According to DLPNO-CCSD(T)/CBS//B3LYP-D4 plus ωB97M-V/SMD solvation with no outer waters, the reaction [Pb(H2O)6]²⁺ + Br⁻ ⇌ [PbBr(H2O)4]⁺ + 2 H2O in aqueous solution (remark: the same calculation in ωB97M-V/SMD missed its lab check; the method's mean absolute error on like measurements is 9.5 log units) has a decadic logarithm of the complexation constant at 25 °C of 9.7. According to r2SCAN-D4/SMD//B3LYP-D4 with no outer waters, the solution-phase step [Sn(C2H3N3)(H2O)3]²⁺ + C2H3N3 → [Sn(C2H3N3)2(H2O)3]²⁺ (solvent: water) (ligand, in any protonation state: 1,2,4-triazole) (remark: the same calculation in ωB97M-V/SMD missed its lab check; the method's mean absolute error on like measurements is 10.1 log units) has a decadic logarithm of the complexation constant at 25 °C of -0.4. At the ωB97M-V/SMD//B3LYP-D4 with 12 explicit outer waters level, the formation of [Pd(NO3)2(H2O)2] from [Pd(NO3)(H2O)3]⁺ and NO3⁻ in aqueous solution with loss of H2O (ligand, in any protonation state: nitrate) (remark: this method missed its lab check; the method's mean absolute error on like measurements is 2.5 log units) shows a decadic logarithm of the complexation constant at 25 °C of 2.0 and a Δ_rG° at 25 °C of -11.2 kJ/mol. According to PBE0-D3(BJ)/SMD//B3LYP-D4 with 12 explicit outer waters, the reaction [Ca(H2O)8]²⁺ + Br⁻ ⇌ [CaBr(H2O)6]⁺ + 2 H2O in aqueous solution (remark: the same calculation in ωB97M-V/SMD missed its lab check; the method's mean absolute error on like measurements is 3.3 log units; a species may have a lower form) has a decadic logarithm of the complexation constant at 25 °C of 0.2. At the ωB97M-V/SMD//B3LYP-D4 with 12 explicit outer waters plus a DLPNO-CCSD(T) correction found without them level, the aqueous-phase ligand exchange equilibrium [Au(C2H3N3)(H2O)3]³⁺ + C2H3N3 ⇄ [Au(C2H3N3)2(H2O)2]³⁺ + H2O (ligand, in any protonation state: 1,2,4-triazole) (remark: the same calculation in ωB97M-V/SMD missed its lab check; the method's mean absolute error on like measurements is 2.3 log units) shows a decadic logarithm of the complexation constant at 25 °C of 10.5. According to r2SCAN-D4/SMD//B3LYP-D4 with no outer waters, the displacement of 2 H2O from [Mn(C2H8N2)(H2O)4]²⁺(aq) by C2H8N2(aq) to form [Mn(C2H8N2)2(H2O)2]²⁺(aq) (ligand, in any protonation state: ethylenediamine) (remark: the same calculation in ωB97M-V/SMD missed its lab check; the method's mean absolute error on like measurements is 10.1 log units) has a decadic logarithm of the complexation constant at 25 °C of 7.1. According to ωB97M-V/C-PCM//B3LYP-D4 with no outer waters, the aqueous equilibrium [Ru(C2H4NO2)2(H2O)2]⁺ + C2H4NO2⁻ ⇌ [Ru(C2H4NO2)3] + 2 H2O (ligand, in any protonation state: glycinate) (remark: the same calculation in ωB97M-V/SMD missed its lab check) has a decadic logarithm of the complexation constant at 25 °C of 23.8. According to PBE0-D3(BJ)/SMD//B3LYP-D4 with 12 explicit outer waters, the displacement of 2 H2O from aqueous [Pb(C6H4O2)(H2O)2] by C6H4O2²⁻ to form [Pb(C6H4O2)2]²⁻ (ligand, in any protonation state: catecholate) (remark: the same calculation in ωB97M-V/SMD missed its lab check; the method's mean absolute error on like measurements is 3.3 log units) has a decadic logarithm of the complexation constant at 25 °C of 6.5. According to PBE0-D3(BJ)/SMD//B3LYP-D4 with 12 explicit outer waters, the conversion of [Cu(C5H7O2)(H2O)] to [Cu(C5H7O2)2]⁻ in water by uptake of one C5H7O2⁻ anion and loss of H2O (ligand, in any protonation state: acetylacetonate) (remark: the same calculation in ωB97M-V/SMD missed its lab check; the method's mean absolute error on like measurements is 3.3 log units) has a decadic logarithm of the complexation constant at 25 °C of 3.2. At the PBE0-D3(BJ)/SMD//B3LYP-D4 with 12 explicit outer waters level, the reaction [Zn(H2O)6]²⁺ + C6H12NO4⁻ ⇌ [Zn(C6H12NO4)(H2O)2]⁺ + 4 H2O in aqueous solution (ligand, in any protonation state: bicinate) (remark: the same calculation in ωB97M-V/SMD missed its lab check; the method's mean absolute error on like measurements is 3.3 log units) shows a decadic logarithm of the complexation constant at 25 °C of 12.2. According to r2SCAN-D4/SMD//B3LYP-D4 with 12 explicit outer waters, the displacement of 2 H2O from aqueous [Mn(H2O)6]³⁺ by one C3H2O4²⁻ ion to form [Mn(C3H2O4)(H2O)4]⁺ (ligand, in any protonation state: malonate) (remark: the same calculation in ωB97M-V/SMD missed its lab check; the method's mean absolute error on like measurements is 2.9 log units; a structure keeps a stray imaginary mode) has a decadic logarithm of the complexation constant at 25 °C of 14.4. According to PBE0-D3(BJ)/SMD//B3LYP-D4 with 12 explicit outer waters, the reaction [Fe(C2H4NO2)2(H2O)2]⁺ + C2H4NO2⁻ ⇌ [Fe(C2H4NO2)3] + 2 H2O in aqueous solution (ligand, in any protonation state: glycinate) (remark: the same calculation in ωB97M-V/SMD missed its lab check; the method's mean absolute error on like measurements is 3.3 log units) has a decadic logarithm of the complexation constant at 25 °C of 6.5. At the ωB97M-V/C-PCM//B3LYP-D4 with no outer waters level, the displacement of 2 H2O from aqueous [Fe(H2O)6]³⁺ by one C5H7NO4²⁻ ion to form [Fe(C5H8NO4)(OH)(H2O)3]⁺ (ligand, in any protonation state: L-glutamate) (remark: the same calculation in ωB97M-V/SMD missed its lab check) shows a decadic logarithm of the complexation constant at 25 °C of 50.1. At the ωB97M-V/SMD//B3LYP-D4 with 12 explicit outer waters level, the aqueous-phase ligand exchange equilibrium [Rh(NH3)3(H2O)3]³⁺ + NH3 ⇄ [Rh(NH3)4(H2O)2]³⁺ + H2O (remark: this method missed its lab check; the method's mean absolute error on like measurements is 2.5 log units) shows a decadic logarithm of the complexation constant at 25 °C of 10.2 and a Δ_rG° at 25 °C of -58.0 kJ/mol. At the r2SCAN-D4/SMD//B3LYP-D4 with no outer waters level, the formation of [Ga(H2PO4)3(H2O)3] from [Ga(H2PO4)2(H2O)4]⁺ and H2PO4⁻ in aqueous solution with loss of H2O (ligand, in any protonation state: phosphate) (remark: the same calculation in ωB97M-V/SMD missed its lab check; the method's mean absolute error on like measurements is 10.1 log units; a structure keeps a stray imaginary mode) shows a decadic logarithm of the complexation constant at 25 °C of 9.8. At the LC-ωPBE-D3(BJ)/SMD//B3LYP-D4 with no outer waters level, the aqueous equilibrium [Hg(NH2OH)(H2O)5]²⁺ + NH2OH ⇌ [Hg(NH2OH)2(H2O)3]²⁺ + 2 H2O (ligand, in any protonation state: hydroxylamine) (remark: the same calculation in ωB97M-V/SMD missed its lab check; the method's mean absolute error on like measurements is 10.4 log units) shows a decadic logarithm of the complexation constant at 25 °C of 9.7. According to ωB97M-V/SMD//B3LYP-D4 with 12 explicit outer waters, the complexation equilibrium [Cr(NO3)(H2O)5]²⁺ + NO3⁻ ⇌ [Cr(NO3)2(H2O)4]⁺ + H2O in water (ligand, in any protonation state: nitrate) (remark: this method missed its lab check; the method's mean absolute error on like measurements is 2.5 log units) has a decadic logarithm of the complexation constant at 25 °C of 1.6 and a Δ_rG° at 25 °C of -8.9 kJ/mol. At the r2SCAN-D4/SMD//B3LYP-D4 with 12 explicit outer waters level, the aqueous equilibrium [VO(H2O)5]²⁺ + C2H3O2⁻ ⇌ [VO(C2H3O2)(H2O)4]⁺ + H2O (ligand, in any protonation state: acetate) (remark: the same calculation in ωB97M-V/SMD missed its lab check; the method's mean absolute error on like measurements is 2.9 log units; a structure keeps a stray imaginary mode) shows a decadic logarithm of the complexation constant at 25 °C of 5.5. At the ωB97M-V/SMD//B3LYP-D4 with no outer waters level, the displacement of 2 H2O from [Ni(C2H8N2)2(H2O)2]²⁺(aq) by C2H8N2(aq) to form [Ni(C2H8N2)3]²⁺(aq) (ligand, in any protonation state: ethylenediamine) (remark: this method missed its lab check; the method's mean absolute error on like measurements is 9.3 log units) shows a decadic logarithm of the complexation constant at 25 °C of 9.4 and a Δ_rG° at 25 °C of -53.6 kJ/mol. At the LC-ωPBE-D3(BJ)/SMD//B3LYP-D4 with no outer waters level, the aqueous equilibrium [Au(C2H3N3)(OH)] + C2H2N3⁻ ⇌ [Au(C2H2N3)2]⁻ + H2O (ligand, in any protonation state: 1,2,4-triazole) (remark: the same calculation in ωB97M-V/SMD missed its lab check; the method's mean absolute error on like measurements is 10.4 log units) shows a decadic logarithm of the complexation constant at 25 °C of 14.9. At the PBE0-D3(BJ)/SMD//B3LYP-D4 with 12 explicit outer waters level, the solution equilibrium [Ce(H2O)8]^3+ + C2H4O7P2^4- <=> [Ce(C2H4O7P2)(H2O)4]^- + 4 H2O (water as solvent) (ligand, in any protonation state: 1-hydroxyethane-1,1-diphosphonate) (remark: the same calculation in ωB97M-V/SMD missed its lab check; the method's mean absolute error on like measurements is 3.3 log units) shows a decadic logarithm of the complexation constant at 25 °C of 20.2. At the r2SCAN-D4/SMD//B3LYP-D4 with 12 explicit outer waters level, the formation of [Fe(C2H3O2)2(H2O)4] from [Fe(C2H3O2)(H2O)5]⁺ and C2H3O2⁻ in aqueous solution with loss of H2O (ligand, in any protonation state: acetate) (remark: the same calculation in ωB97M-V/SMD missed its lab check; the method's mean absolute error on like measurements is 2.9 log units) shows a decadic logarithm of the complexation constant at 25 °C of 0.3. According to PBE0-D3(BJ)/SMD//B3LYP-D4 with no outer waters, the aqueous equilibrium [Ti(H2O)6]³⁺ + H2PO4⁻ ⇌ [Ti(H2PO4)(H2O)5]²⁺ + H2O (ligand, in any protonation state: phosphate) (remark: the same calculation in ωB97M-V/SMD missed its lab check; the method's mean absolute error on like measurements is 10.0 log units) has a decadic logarithm of the complexation constant at 25 °C of 10.7. At the ωB97M-V/C-PCM//B3LYP-D4 with no outer waters level, the aqueous equilibrium [Mn(H2O)6]³⁺ + C2H4NO2⁻ ⇌ [Mn(C2H5NO2)(OH)(H2O)4]²⁺ + H2O (ligand, in any protonation state: glycinate) (remark: the same calculation in ωB97M-V/SMD missed its lab check) shows a decadic logarithm of the complexation constant at 25 °C of 43.7. At the ωB97M-V/SMD//B3LYP-D4 with 12 explicit outer waters plus a DLPNO-CCSD(T) correction found without them level, the anation of [Ir(H2O)6]³⁺ by C3H3N2⁻ in aqueous medium to yield [Ir(C3H4N2)(OH)(H2O)4]²⁺ and H2O (ligand, in any protonation state: pyrazole) (remark: the same calculation in ωB97M-V/SMD missed its lab check; the method's mean absolute error on like measurements is 2.3 log units; a structure keeps a stray imaginary mode) shows a decadic logarithm of the complexation constant at 25 °C of 22.6. According to PBE0-D3(BJ)/SMD//B3LYP-D4 with no outer waters, the aqueous equilibrium [Hg(C3H3O4)(OH)(H2O)2] + C3H2O4²⁻ ⇌ [Hg(C3H2O4)2(H2O)]²⁻ + 2 H2O (ligand, in any protonation state: malonate) (remark: the same calculation in ωB97M-V/SMD missed its lab check; the method's mean absolute error on like measurements is 10.0 log units) has a decadic logarithm of the complexation constant at 25 °C of 7.7. At the PBE0-D3(BJ)/SMD//B3LYP-D4 with no outer waters level, the solution-phase step [Pb(C3H4N2)(H2O)4]²⁺ + C3H4N2 → [Pb(C3H4N2)2(H2O)4]²⁺ (solvent: water) (ligand, in any protonation state: pyrazole) (remark: the same calculation in ωB97M-V/SMD missed its lab check; the method's mean absolute error on like measurements is 10.0 log units) shows a decadic logarithm of the complexation constant at 25 °C of -0.8. According to ωB97M-V/SMD//B3LYP-D4 with no outer waters, the reaction [Co(H2O)6]²⁺ + C9H6NO⁻ ⇌ [Co(C9H6NO)(H2O)4]⁺ + 2 H2O in aqueous solution (ligand, in any protonation state: 8-hydroxyquinolinate) (remark: this method missed its lab check; the method's mean absolute error on like measurements is 9.3 log units) has a decadic logarithm of the complexation constant at 25 °C of 16.7 and a Δ_rG° at 25 °C of -95.6 kJ/mol. At the r2SCAN-D4/SMD//B3LYP-D4 with no outer waters level, the aqueous-phase ligand exchange equilibrium [Ga(NH2OH)2(H2O)4]³⁺ + NH2OH ⇄ [Ga(NH2OH)3(H2O)3]³⁺ + H2O (ligand, in any protonation state: hydroxylamine) (remark: the same calculation in ωB97M-V/SMD missed its lab check; the method's mean absolute error on like measurements is 10.1 log units) shows a decadic logarithm of the complexation constant at 25 °C of 5.7. At the r2SCAN-D4/SMD//B3LYP-D4 with 12 explicit outer waters level, the aqueous equilibrium [Ru(C2H3O2)2(H2O)4]⁺ + C2H3O2⁻ ⇌ [Ru(C2H3O2)3(H2O)3] + H2O (ligand, in any protonation state: acetate) (remark: the same calculation in ωB97M-V/SMD missed its lab check; the method's mean absolute error on like measurements is 2.9 log units) shows a decadic logarithm of the complexation constant at 25 °C of 1.9. At the ωB97M-V/SMD//B3LYP-D4 with 12 explicit outer waters level, the anation of aqueous [Pt(H2O)4]²⁺ by Br⁻ yielding [PtBr(H2O)3]⁺ + H2O (remark: this method missed its lab check; the method's mean absolute error on like measurements is 2.5 log units) shows a decadic logarithm of the complexation constant at 25 °C of 4.1 and a Δ_rG° at 25 °C of -23.5 kJ/mol. At the ωB97M-V/SMD//B3LYP-D4 with 12 explicit outer waters level, [Ge(H2O)4]²⁺ + C2O4²⁻ = [Ge(C2O4)(H2O)] + 3 H2O (aqueous) (ligand, in any protonation state: oxalate) (remark: this method missed its lab check; the method's mean absolute error on like measurements is 2.5 log units) shows a decadic logarithm of the complexation constant at 25 °C of 11.4 and a Δ_rG° at 25 °C of -64.9 kJ/mol.